Calculated properties

| Formula | System | Functional | Remark | Result |
|---|---|---|---|---|
| monoclinic HfO2(-111) hydroxylated to 2.3 OH/nm² at terminal sites and 2.3 OH/nm² at bridging sites | reaction MoO2Cl2 → MoO2Cl* + Cl* at a full inhibitor layer of (dimethylamino)trimethylsilane (bound by SiMe3(NMe2) + H* → SiC3H9* + C2H7N; 3.1 per nm²), 10 Pa gas pressure, 1.31 nm² cell | transition-state theory on r2SCAN+rVV10 | not checked against measurements; from a constrained structure, not a true saddle; in the adsorbed product the ligand only bridges to the surface; the product can fall back, so it assumes a further step that takes 1 s; the top may be a constrained point on the way into the layer; the top of the way in, as none of the reaction's own was located; with estimated vibrations | log10 of net reaction events per site per second at 250 °C, disregarding competing reactions -6.6; log10 of net reaction events per site per second at 400 °C, disregarding competing reactions -8.1; log10 of net reaction events per site per second at 550 °C, disregarding competing reactions -9.0 |
| clean (110) facet of W | reaction MoOF4 → MoF4* + O* at a full inhibitor layer of butanethiol (bound by BuSH → C4H9S* + ½ H2; 6.1 per nm²), less one molecule per cell,, 10 Pa gas pressure, 1.48 nm² cell | transition-state theory on optB88-vdW//r2SCAN+rVV10 | not checked against measurements; from a constrained structure, not a true saddle; the adsorbed precursor is ionized, so this holds only at about one per cell; the rate leaves out the wait in a deeper state, so may be far too fast; the reference layer relaxed to a lower form; the top may be a constrained point on the way into the layer; with estimated vibrations | log10 of net reaction events per site per second at 250 °C, disregarding competing reactions 4.2; log10 of net reaction events per site per second at 400 °C, disregarding competing reactions 4.2; log10 of net reaction events per site per second at 550 °C, disregarding competing reactions 4.1 |
| TiN (100), bare | reaction Si2Cl6 → Si(SiCl3)Cl2* + Cl* at a full inhibitor layer of aniline (bound by aniline → C6H6N* + ½ H2; 4.5 per nm²), less one molecule per cell,, 10 Pa gas pressure, 1.78 nm² cell | transition-state theory on optB88-vdW//r2SCAN+rVV10 | not checked against measurements; from a constrained structure, not a true saddle; the product can fall back, so it assumes a further step that takes 1 s; the top may be a constrained point on the way into the layer; with estimated vibrations | log10 of net reaction events per site per second at 250 °C, disregarding competing reactions -1.1; log10 of net reaction events per site per second at 400 °C, disregarding competing reactions -2.2; log10 of net reaction events per site per second at 550 °C, disregarding competing reactions -4.2 |
| a-SiO2 (4.1 OH/nm²) | reaction O-[C3H9Si]* + Si(OH)(OtBu)3 → O-Si(OtBu)3* + [C3H9Si]OH (Si(OH)(OtBu)3 = tris(tert-butoxy)(hydroxy)silane) at a full inhibitor layer of (dimethylamino)trimethylsilane (bound by SiMe3(NMe2) + H* → SiC3H9* + C2H7N; 2.8 per nm²), less one molecule per cell,, 10 Pa gas pressure, 1.45 nm² cell | transition-state theory on HSE06-D3(BJ)//r2SCAN+rVV10 | not checked against measurements; a higher saddle may lie on the way; one patch of a glass that a learned potential made; the slab has a lower form; with estimated vibrations | log10 of net reaction events per site per second at 150 °C, disregarding competing reactions -34.7; log10 of net reaction events per site per second at 250 °C, disregarding competing reactions -28.8; log10 of net reaction events per site per second at 350 °C, disregarding competing reactions -24.8 |
| clean (0001) facet of Ru | reaction CoCp2 → C10H9Co* + H* (by C-H scission; CoCp2 = bis(cyclopentadienyl)cobalt) at a full inhibitor layer of aniline (bound by aniline → C6H6N* + ½ H2; 1.9 per nm²), less one molecule per cell,, 10 Pa gas pressure, 1.57 nm² cell | transition-state theory on optB88-vdW//r2SCAN+rVV10 | not checked against measurements; assumes that the H is carried off; with estimated vibrations | log10 of net reaction events per site per second at 150 °C, disregarding competing reactions 4.3; log10 of net reaction events per site per second at 250 °C, disregarding competing reactions 4.2; log10 of net reaction events per site per second at 350 °C, disregarding competing reactions 4.2 |
| bare Cu(111) | reaction [C6H6N]* + Ru(dmpd)2 → dmpd* + [C6H6N]Ru(dmpd) (Ru(dmpd)2 = bis(2,4-dimethylpentadienyl)ruthenium) at a full inhibitor layer of aniline (bound by aniline → C6H6N* + ½ H2; 5.4 per nm²), 1.48 nm² cell, gas at 10 Pa | transition-state theory on rev-vdW-DF2//r2SCAN+rVV10 | not checked against measurements; a surface atom is drawn up, over an unknown barrier; an inhibitor lifts off the surface, over an unknown barrier; from a constrained structure, not a true saddle; the final products' energy is unknown; with estimated vibrations | log10 of net reaction events per site per second at 150 °C, disregarding competing reactions -33.8; log10 of net reaction events per site per second at 250 °C, disregarding competing reactions -27.5; log10 of net reaction events per site per second at 350 °C, disregarding competing reactions -23.2 |